First-principles data

Crystal, Space group, Case, Functional, Remark, Result, expt.
V4TiSi3, I4/mcm, "(101) face, 8.5 Å slab", DFT (r2SCAN), -, density of states N(E) averaged over approximately E_F ± 0.2 eV 0.724 states/eV per atom, -
SiSSe, P3m1, "two-dimensional crystal, 3L", DFT (LDA), doubtful, ionization energy 5.91 eV, -
Al2NiNb, I-4m2, "Zn incorporated on the Al sublattice (Zn_Al) (site 1 of 2), 1 out of 18", DFT (r2SCAN), doubtful: it includes the strain energy of another functional's geometry, substitution energy 0.66 eV, -
Nb2AsP, Imm2, "(010) face, 6.9 Å slab", PET-MAD-S 1.6 (machine-learned potential), -, surface energy 2.50 J/m^2, -
strontium boride, Pm-3m, "La incorporated on the Sr sublattice (La_Sr), 1 out of 8", SCAN, doubtful: it includes the strain energy of another functional's geometry, substitution energy -0.92 eV, -
ilmenite NaBiO3, R-3, "(11-20) surface, 8.4 Å film", r²SCAN+rVV10, -, surface energy 1.16 J/m^2, -
NiCoGeSi, Pmc2_1, "(010) face, 5.8 Å slab", DFT (LDA), doubtful: it includes the strain energy of another functional's geometry, surface energy 2.52 J/m^2, -
PbGeSe2, Pmc2_1, -, GW (G0W0@PBEsol), -, theoretical bandgap energy 0.82 eV, -
MgAl2, P-3m1, "(11-20) surface, 7.4 Å film", PBE+D3(BJ), -, WF 3.62 eV, -
Ga3SeS2, C2/m, "sheet, 2 layers", HSE06@PBE, -, conduction band minimum below the vacuum level 3.58 eV, -
Al2CTe, -, "(11-20) film, about 7 Å thick (on the ordered crystal's own axes), with Se for the outermost Te", DFT-PBE, -, ionization energy 4.94 eV, -
CoIrGeSi, P2_1, "(001) face, 4.7 Å slab", DFT-PBEsol, -, density of states N(E) averaged over approximately E_F ± 0.2 eV 0.445 states/eV per atom, -
hafnium(IV) silicate, I-4m2, "B incorporated on the Si sublattice (B_Si), (001) biaxial strain ε_∥ = +1% (ordered-cell indexing), 1 of 4 sublattice sites", DFT-PBE, -, net spin magnetization integrated over the cell 1 μ_B; maximum site-projected spin moment 0.127 μ_B, -
SnMnSrBaO6, P3m1, -, PBEsol+U, doubtful: it includes the strain energy of another functional's geometry, "E_mix (ref. Ba2MnSnO6 and Sr2MnSnO6, both P-3m1) 5.062 meV per atom", -
stannic selenide, -, two-dimensional crystal, rev-vdW-DF2, -, ionization energy 6.32 eV, -
h-MgO, P63/mmc, "(10-10) surface, 18.3 Å film", DFT-PBE, -, surface energy 1.07 J/m^2, MgO (Fm-3m): mean surface energy 1 J/m² (298 K)